DFT results

According to DFT-LDA, Na substituting for Ta in TaNbVN3 (space group P3m1) (1 in 4) has an electronic DOS in a window of about ±0.4 eV centered on the Fermi energy of 0.352 states/eV per atom. At the GGA-PBE level, monoclinic Pt4S2SbSe5 (space group Cm, no. 8) (near configuration) shows an electronic DOS in a window of about ±0.4 eV centered on the Fermi energy of 0.253 states/eV per atom. At the GGA-PBE level, a hafnium-on-titanium substitution in trigonal Ti2CN (space group P-3m1, no. 164) (25% Hf substitution) shows an electronic DOS in a window of about ±0.4 eV centered on the Fermi energy of 0.343 states/eV per atom. According to TPSS, tetragonal CuBiOTe (space group P4/nmm, no. 129) has an electronic DOS in a window of about ±0.4 eV centered on the Fermi energy of 0.132 states/eV per atom. According to GGA-PBE, a gallium-on-silicon substitution in tetragonal Nb4FeSi (space group P4/mcc, no. 124) (1/4 substitution) has an electronic DOS in a window of about ±0.4 eV centered on the Fermi energy of 1.040 states/eV per atom. According to LAK, tetragonal LaBC (space group I4mm, no. 107) has an electronic DOS in a window of about ±0.4 eV centered on the Fermi energy of 0.321 states/eV per atom. According to r²SCAN+D3(BJ)-ATM, Ga2NAs (space group Cm) has an electronic DOS in a window of about ±0.4 eV centered on the Fermi energy of 0.035 states/eV per atom. At the r²SCAN level, a neutral missing niobium atom (next to 2 C and 4 N) in orthorhombic Nb2CN (space group Pmm2, no. 25) (32 atoms per supercell) shows an electronic DOS in a window of about ±0.4 eV centered on the Fermi energy of 0.476 states/eV per atom.